Computed values

PBEsol predicts that KAlTe2 (I4/mcm) has a ρ of 4.294 g/cm3, an average nearest-neighbor distance ⟨dNN⟩ of 2.850 Å, a unit-cell parameter a of 8.490 Å, a lattice constant c of 6.894 Å and an Al–neighbour distance averaged over the 4 closest atoms of 2.651 Å.